DFT results

ScZr3S in Pm-3m
functional: MACE-MPA-0 (machine-learned potential)
bulk modulus B: 98 GPa

ZnGaBi in F-43m
functional: r2SCAN
bulk modulus B: 51 GPa

Sc3S4 in Cmmm
functional: WC
bulk modulus B: 82 GPa

Y4ScAs5 in I4/m
functional: PET-OMat-S (machine-learned potential)
bulk modulus B: 74 GPa

Fr3CsH4O4 in P1
functional: r2SCAN
bulk modulus B: 20 GPa

Au2Ag7 in P-31m
functional: EAM (force field)
bulk modulus B: 110 GPa

VNi3 in P63/mmc
functional: SevenNet-l3i5 (machine-learned potential)
bulk modulus B: 202 GPa

Ru2PtNiAl4 in P4/mmm
functional: PET-OMat-S (machine-learned potential)
bulk modulus B: 181 GPa

KCaBiI6 in P312
functional: PET-OMAD-S (machine-learned potential)
bulk modulus B: 10 GPa

Mn2Fe in C2/m
functional: MEAM (force field)
bulk modulus B: 146 GPa

NiAuSn2 in Pmmn
functional: PBEsol
bulk modulus B: 99 GPa

SrMg6In2 in P4/mmm
functional: MACE-MPA-0 (machine-learned potential)
bulk modulus B: 34 GPa